First-principles data

A 2D sheet of ZrTiSeS₃O₂ was studied in PET-OMat-S (machine-learned potential) (remark: doubtful: the cell and its end members may not have kept one structure), where its energy of mixing from ZrTiSeS5 and ZrTiSeO5 as such sheets equals 154.3 meV/atom.